hydroxylated monoclinic HfO2(001), with 7.6 bridging OH per nm², N atom (bonded to H and 2 C, and to Hf of the surface) of intact adsorbed HNMe2, coverage 0.95 per nm² | r²SCAN ΔSCF on r²SCAN+rVV10 geometries (remark: not checked against measurements) | core-level N 1s binding-energy shift (relative to N bonded to H and 2 C in gaseous HNMe2) 0.05 eV | initial-state part of the N 1s shift (relative to N bonded to H and 2 C in gaseous HNMe2) 1.68 eV | final-state (screening) part of the N 1s shift (relative to N bonded to H and 2 C in gaseous HNMe2) -1.63 eV
bare Ge(100), with buckled dimers (p(2×2)), N atom (in C6H18HfN3; bonded to 2 C and Hf, and to Ge of the surface) of the adsorbed product of the step Hf(NMe2)3* → Hf(NMe2)2* + NMe2* (earlier: Hf(NMe2)4 dissociates at its bond to NMe2), coverage 0.78 per nm² | HSE06 ΔSCF on r²SCAN+rVV10 geometries (remark: not checked against measurements; the product may have lower forms) | core-level N 1s binding-energy shift (relative to N bonded to 2 C and Hf in gaseous Hf(NMe2)4) 1.31 eV
adsorbate-free Mo(110), N atom (bonded to 2 C and Si, and to Mo of the surface) of intact adsorbed SiH2(NMe2)2, θ = 0.89 nm⁻² | PBEsol ΔSCF on r²SCAN+rVV10 geometries (remark: not checked against measurements) | core-level N 1s binding-energy shift (relative to N bonded to 2 C and Si in gaseous SiH2(NMe2)2, after adding the adsorbate-free surface's work function) -0.39 eV
wurtzite GaN, Sn<sub>Ga</sub>-Sc<sub>Ga</sub> pair, charge +1, atom: N with 2 Ga at 1.95 to 1.96 Å, 1 Sn at 2.03 Å and 1 Sc at 2.10 Å, 2.0 Å from the defect | PBEsol ΔSCF on r²SCAN geometries (remark: such values missed their lab check) | core-level N 1s binding-energy shift (relative to the perfect crystal) 0.40 eV
Al<sub>0.25</sub>Ga<sub>0.75</sub>N/Si<sub>3</sub>N<sub>4</sub> heterostructure formed on the polar surfaces of Al<sub>0.25</sub>Ga<sub>0.75</sub>N, N atom (bonded to 2 Si at 1.66 to 1.71 Å with an angle of 151°; 2.8 Å from the defect's centre; 1.4 Å into the amorphous Si3N4 from the interface at the N face (000-1) of Al0.25Ga0.75N) at an N dangling bond (backed by two Ga and one Al) (charge -1; 0.7 Å into the Al0.25Ga0.75N from the interface at the N face (000-1) of Al0.25Ga0.75N) in a stack | HSE06 ΔSCF (remark: atoms' shifts narrowly missed their lab check; one small model of the interface; the defect has rebonded away from its first site; includes this model's interface dipole) | core-level N 1s binding-energy shift (relative to the mean line inside the Al0.25Ga0.75N without the defect) -1.80 eV
β-Si3N4(0001) with 6.0 OH and 6.0 NH per nm², N atom (in C11H24N3Zr; bonded to 2 C and Zr; N-C 1.45 Å, N-Zr 2.06 Å) of reacted ZrCp(NMe2)3 (turned into C11H24N3Zr (with H from the slab, on O)), coverage 0.67 per nm² | HSE06 ΔSCF on r²SCAN+rVV10 geometries (remark: not checked against measurements; the surface is metastable, as it has a lower form; other products may be lower) | core-level N 1s binding-energy shift (relative to N bonded to 2 C and Zr in gaseous ZrCp(NMe2)3, a mean over 3 such atoms) 0.01 eV
a-InGaZnO<sub>4</sub> with OH coverage of 6.9 nm⁻², N atom (in C7H11NZr; bonded to 2 C and Zr, and to Ga of the surface) of the adsorbed product of the step O-H* + O-Zr(C5H5)(NMe2)2* → (O)2Zr(C5H5)(NMe2)* + HNMe2 (earlier: ZrCp(NMe2)3 binds at O-H and loses NMe2 as HNMe2), θ = 0.86 nm⁻² | HSE06 ΔSCF on r²SCAN+rVV10 geometries (remark: not checked against measurements; one small patch, and a learned potential made the glass; the surface is metastable, as it has a lower form; the product may have lower forms) | core-level N 1s binding-energy shift (relative to N bonded to 2 C and Zr in gaseous ZrCp(NMe2)3, a mean over 3 such atoms) 1.32 eV
clean (-111) face of ZrO<sub>2</sub> in the monoclinic phase, N atom (bonded to 2 C and Si) of intact adsorbed SiH2(NEt2)2, θ = 0.75 nm⁻² | r²SCAN ΔSCF on r²SCAN+rVV10 geometries (remark: not checked against measurements) | core-level N 1s binding-energy shift (relative to N bonded to 2 C and Si in gaseous SiH2(NEt2)2) -0.47 eV | initial-state part of the N 1s shift (relative to N bonded to 2 C and Si in gaseous SiH2(NEt2)2) 0.72 eV | final-state (screening) part of the N 1s shift (relative to N bonded to 2 C and Si in gaseous SiH2(NEt2)2) -1.19 eV
bare CoSi2(111), ending in a Si-Co-Si trilayer, N atom (bonded to 2 C and Al) of intact adsorbed Al(NMe2)3, coverage 0.91 per nm² | PBEsol ΔSCF on r²SCAN+rVV10 geometries (remark: not checked against measurements; the hole is probably overscreened in this small cell) | core-level N 1s binding-energy shift (relative to N bonded to 2 C and Al in gaseous Al(NMe2)3, after adding the adsorbate-free surface's work function) -0.56 eV
Si<sub>3</sub>N<sub>4</sub> film on the Si(001) substrate, N atom (bonded to 3 Si at 1.65 to 1.78 Å; 2.8 Å from the defect's centre; 3.7 Å into the amorphous Si3N4 from the other interface) at an N vacancy (charge +1; 4.3 Å into the amorphous Si3N4 from the interface) in a stack | r²SCAN ΔSCF on HSE06 geometries (remark: atoms' shifts narrowly missed their lab check; one small model of the interface) | core-level N 1s binding-energy shift (relative to the same atom without the defect) 1.34 eV
Cl:Si<sub>0.5</sub>Ge<sub>0.5</sub>(100)-(2×1) with both atoms of every dimer singly Cl-terminated, N atom (in C8H24HfN4; bonded to 2 C and Hf, and to Si of the surface) of reacted Hf(NMe2)4 (turned into C8H24ClHfN4 (with Cl from the slab, on Si)), θ = 0.82 nm⁻² | HSE06 ΔSCF on r²SCAN+rVV10 geometries (remark: not checked against measurements; one random arrangement of the alloy; other products may be lower) | core-level N 1s binding-energy shift (relative to N bonded to 2 C and Hf in gaseous Hf(NMe2)4) 1.54 eV
bare Ru(0001), N atom (bonded to 3 C and Al) of intact adsorbed AlH3(NMe3), coverage 0.99 per nm² | RPBE ΔSCF on r²SCAN+rVV10 geometries (remark: not checked against measurements; the hole is probably overscreened in this small cell) | core-level N 1s binding-energy shift (relative to N bonded to 3 C and Al in gaseous AlH3(NMe3), after adding the adsorbate-free surface's work function) 0.57 eV
bare (100) face of TiN, N atom (bonded to 2 C and Hf) of intact adsorbed Hf(NEtMe)4, θ = 0.56 nm⁻² | r²SCAN ΔSCF on r²SCAN+rVV10 geometries (remark: not checked against measurements; the hole is probably overscreened in this small cell; a charge-transfer final state, so the main line may lie higher) | core-level N 1s binding-energy shift (relative to N bonded to 2 C and Hf in gaseous Hf(NEtMe)4, after adding the adsorbate-free surface's work function) -1.34 eV | final-state (screening) part of the N 1s shift (relative to N bonded to 2 C and Hf in gaseous Hf(NEtMe)4, after adding the adsorbate-free surface's work function) -1.44 eV
bare Ir(111), N atom (in C2CoNO3; bonded to O and Co, and to Ir of the surface) of reacted Co(CO)3(NO) (split into C2CoNO3 (on Ir) and CO (on Ir)), coverage 0.98 per nm² | PBEsol ΔSCF on r²SCAN+rVV10 geometries (remark: not checked against measurements; other products may be lower) | core-level N 1s binding-energy shift (relative to N bonded to O and Co in gaseous Co(CO)3(NO), after adding the adsorbate-free surface's work function) -2.52 eV
GaN/Si<sub>3</sub>N<sub>4</sub> heterostructure formed on the polar surfaces of GaN, N atom (bonded to 3 Si at 1.71 to 1.77 Å; 3.6 Å from the defect's centre; 5.3 Å into the amorphous Si3N4 from the interface at the N face (000-1) of GaN) at an N vacancy (charge +1; 3.7 Å into the amorphous Si3N4 from the interface at the Ga face (0001) of GaN) in a stack | r²SCAN ΔSCF on HSE06 geometries (remark: atoms' shifts narrowly missed their lab check; one small model of the interface; includes a wider rearrangement of the stack; a lower structure may be missing; includes this model's interface dipole) | core-level N 1s binding-energy shift (relative to the mean line inside the GaN without the defect) 0.21 eV
adsorbate-free Cu(111), N atom (bonded to H, C and Si, and to Cu of the surface) of intact adsorbed SiH2(NHtBu)2, θ = 0.67 nm⁻² | PBEsol ΔSCF on r²SCAN+rVV10 geometries (remark: not checked against measurements) | core-level N 1s binding-energy shift (relative to N bonded to H, C and Si in gaseous SiH2(NHtBu)2, after adding the adsorbate-free surface's work function) -0.12 eV
H–Si(100)(2×1) with one Si–H bond per dimer atom, N atom (in C3H8N; bonded to 2 C, and to Si of the surface) of the adsorbed product of the step Si-H* + Hf(NEtMe)4 → Si-NEtMe* + HfH(NEtMe)3, θ = 0.85 nm⁻² | PBEsol ΔSCF on r²SCAN+rVV10 geometries (remark: not checked against measurements; the product may have lower forms) | core-level N 1s binding-energy shift (relative to N bonded to 2 C and Hf in gaseous Hf(NEtMe)4) -0.10 eV
metal-insulator-metal stack (amorphous HfO<sub>2</sub>, TaN(001) electrodes, O excess of 4.8 atoms/nm²), N atom (bonded to 5 Ta at 2.02 to 2.32 Å; 2.3 Å from the defect's centre; 1.4 Å into the electrode from the electrode's outer plane) at interstitial O (3.2 Å into the electrode from the electrode's outer plane) in a stack | PBEsol ΔSCF on r²SCAN geometries (remark: atoms' shifts narrowly missed their lab check; one small model of the interface; the stack has a lower, rebuilt form; includes a wider rearrangement of the stack) | core-level N 1s binding-energy shift (relative to the same atom without the defect) -1.05 eV | initial-state part of the N 1s shift (relative to the same atom without the defect) -1.11 eV | final-state (screening) part of the N 1s shift (relative to the same atom without the defect) 0.06 eV
hydroxyl-covered (0001) face of alpha-Al<sub>2</sub>O<sub>3</sub> bearing 15.3 bridged OH groups per square nanometre, N atom (in NH; bonded to H, and to O of the surface; donating an H bond to O) of reacted atomic N (turned into NH (with H from the slab, on O)), θ = 0.73 nm⁻² | PBEsol ΔSCF on r²SCAN+rVV10 geometries (remark: not checked against measurements; other products may be lower; less sure, as electrons probably drifted into a level that the hole pulls down; about the mean of a spin-split line) | core-level N 1s binding-energy shift (relative to N bonded to 3 H in gaseous NH3) -1.98 eV
SiO2 on Si3N4 (model 2), N atom (bonded to 4 Si at 1.80 to 2.03 Å; 2.0 Å from the defect's centre; 5.5 Å into the amorphous Si3N4 from the other interface) at a Si dangling bond (backed by three N) (charge +1; 6.4 Å into the amorphous Si3N4 from the interface) in a stack | HSE06 ΔSCF (remark: atoms' shifts narrowly missed their lab check; one small model of the interface) | core-level N 1s binding-energy shift (relative to the mean line inside the amorphous Si3N4 without the defect) 2.08 eV
ZrSiO4 [I41/amd], N on O's site next to N on O's site, charge 0, atom: N with 1 N at 1.52 Å, 1 Si at 1.74 Å and 2 Zr at 2.24 to 2.27 Å, part of the defect | HSE06 ΔSCF on r²SCAN geometries (remark: such values missed their lab check) | core-level N 1s binding-energy shift (relative to N on O's site at charge -1) 2.85 eV
hydroxylated anatase TiO<sub>2</sub> (001) facet with 4.7 singly coordinated OH groups per nm², N atom (bonded to 2 N, and to Ti of the surface) of intact adsorbed benzotriazole, θ = 0.78 nm⁻² | PBEsol ΔSCF on r²SCAN+rVV10 geometries (remark: not checked against measurements; the real surface's full reconstruction is left out) | core-level N 1s binding-energy shift (relative to N bonded to 2 N in gaseous benzotriazole) 0.21 eV
bare θ-TaN(0001), ending in Ta, N atom (in C2H6N; bonded to 2 C, and to 3 Ta of the surface) of reacted SiMe2(NMe2)2 (split into C4H12NSi (on Ta) and C2H6N (on Ta)), coverage 1.12 per nm² | PBEsol ΔSCF on r²SCAN+rVV10 geometries (remark: not checked against measurements; the surface is metastable, as it has a lower form; other products may be lower) | core-level N 1s binding-energy shift (relative to N bonded to 2 C and Si in gaseous SiMe2(NMe2)2, after adding the adsorbate-free surface's work function) 0.97 eV
beta-Ga2O3 [C2/m], N on O's site next to S on O's site, charge +1, on the O site with 3 Ga at 1.84 to 1.94 Å, atom: N with 1 S at 1.73 Å and 3 Ga at 1.96 to 2.06 Å, part of the defect | HSE06 ΔSCF on r²SCAN geometries (remark: such values missed their lab check) | core-level N 1s binding-energy shift (relative to N on O's site at charge -1) 3.44 eV
zinc-blende InP [#216], Si<sub>In</sub>-N<sub>P</sub> pair, charge +1, atom: N with 1 Si at 1.79 Å and 3 In at 2.39 Å, part of the defect | PBEsol ΔSCF on r²SCAN geometries (remark: such values missed their lab check; one k-point can split like atoms by about 0.3 eV) | core-level N 1s binding-energy shift (relative to N on P's site at charge 0) 0.63 eV
Pt(111)-(2×2) with 0.25 ML of O in fcc sites, N atom (in C5H4N; bonded to 2 C, and to Pt of the surface) of reacted pyridine (split into C5H4N (on O and Pt) and H (on Pt)), θ = 0.94 nm⁻² | PBEsol ΔSCF on r²SCAN+rVV10 geometries (remark: not checked against measurements; other products may be lower) | core-level N 1s binding-energy shift (relative to N bonded to 2 C in gaseous pyridine, after adding the adsorbate-free surface's work function) 0.00 eV
adsorbate-free W(110), N atom (bonded to N, and to 3 W of the surface) of intact adsorbed N2O, θ = 0.88 nm⁻² | PBEsol ΔSCF on r²SCAN+rVV10 geometries (remark: not checked against measurements; at best metastable, as a reacted form is lower) | core-level N 1s binding-energy shift (relative to N bonded to N in gaseous N2O, after adding the adsorbate-free surface's work function) -5.43 eV
h-BN, H<sub>i</sub>-V<sub>B</sub> pair, at the measured lattice, charge -2, atom: N with 2 B at 1.38 Å, 1.5 Å from the defect | HSE06 ΔSCF on r²SCAN geometries (remark: such values missed their lab check) | core-level N 1s binding-energy shift (relative to the perfect crystal) -4.52 eV
OH-terminated α-cristobalite SiO<sub>2</sub>(101) bearing 4.9 single Si–OH groups per square nanometer, N atom (in C8H21HfN2; bonded to 2 C and Hf; one of 2 alike) of the adsorbed product of the step O-Hf(NEt2)3* → O-HfH(NEt2)2* + EtN=CHMe (earlier: Hf(NEt2)4 binds at O-H and loses NEt2 as HNEt2), θ = 0.61 nm⁻² | r²SCAN ΔSCF on r²SCAN+rVV10 geometries (remark: not checked against measurements; the product may have lower forms) | core-level N 1s binding-energy shift (relative to N bonded to 2 C and Hf in gaseous Hf(NEt2)4) 0.10 eV | initial-state part of the N 1s shift (relative to N bonded to 2 C and Hf in gaseous Hf(NEt2)4) 0.57 eV
SiO2 on the polar faces of Al0.25Ga0.75N, N atom (bonded to 1 Al at 1.79 Å and 2 Ga at 1.84 to 1.85 Å; 0.0 Å from the defect's centre; 1.0 Å into the Al0.25Ga0.75N from the interface at the N face (000-1) of Al0.25Ga0.75N) at an N dangling bond (backed by two Ga and one Al) (charge -1; 1.0 Å into the Al0.25Ga0.75N from the interface at the N face (000-1) of Al0.25Ga0.75N) in a stack | PBEsol ΔSCF on HSE06 geometries (remark: atoms' shifts narrowly missed their lab check; one small model of the interface) | core-level N 1s binding-energy shift (relative to the same atom without the defect) -2.67 eV | initial-state part of the N 1s shift (relative to the same atom without the defect) -2.18 eV | final-state (screening) part of the N 1s shift (relative to the same atom without the defect) -0.49 eV
Si<sub>4</sub>O<sub>5</sub>N<sub>2</sub> film on the Si(001) substrate, N atom (bonded to 3 Si at 1.74 to 1.75 Å; 2.8 Å from the defect's centre; 1.4 Å into the amorphous Si4O5N2 from the interface) at a Si dangling bond (backed by three Si, a centre of the Pb family) with N in place of the Si (charge 0; 0.8 Å into the Si from the interface) in a stack | r²SCAN ΔSCF on HSE06 geometries (remark: atoms' shifts narrowly missed their lab check; one small model of the interface) | core-level N 1s binding-energy shift (relative to the same atom without the defect) 0.23 eV
clean NiSi(010) (Pnma setting, b the shortest axis), N atom (in C8H24N4Ta; bonded to 2 C and Ta; one of 2 alike) of reacted Ta(NMe2)5 (split into C8H24N4Ta (on Ni and Si) and C2H6N (on Ni and Si)), θ = 0.44 nm⁻² | r²SCAN ΔSCF on r²SCAN+rVV10 geometries (remark: not checked against measurements; the thin slab distorts; the surface is metastable, as it has a lower form; other products may be lower; a charge-transfer final state, so the main line may lie higher) | core-level N 1s binding-energy shift (relative to N bonded to 2 C and Ta in gaseous Ta(NMe2)5, a mean over 5 such atoms, after adding the adsorbate-free surface's work function) 0.36 eV | final-state (screening) part of the N 1s shift (relative to N bonded to 2 C and Ta in gaseous Ta(NMe2)5, a mean over 5 such atoms, after adding the adsorbate-free surface's work function) -1.68 eV